With r2SCAN meta-GGA, we obtain for a neutral O vacancy (next to 1 V) in Y6VO12 in R-3 (38-atom cell) a total spin magnetic moment of the cell of 0.000 μ_B and a largest atomic spin magnetic moment of 0.000 μ_B. With MACE-MPA-0 (machine-learned potential), we obtain for WRu2Pt in Cmcm a G_VRH of 157.5 GPa, a VRH Young's modulus of 410.7 GPa, a highest Γ-point phonon frequency of the simulation cell of 219.2 1/cm, a ν (Hill average) of 0.304, a longitudinal sound velocity v_l (polycrystalline) of 5.839 km s⁻¹ and a transverse elastic wave velocity in the polycrystal of 3.099 km s⁻¹. With SCAN+rVV10, we obtain for MnAu12Ag3 in P4/mmm (remark: doubtful) a DOS within ~0.4 eV of E_F of 0.308 states/eV per atom. Calculations on a (10-10)-oriented Ba2Mg6Sn3 surface in P-62m (15.1 Å thick film) with r2SCAN meta-GGA yield an electron work function of 3.0 eV.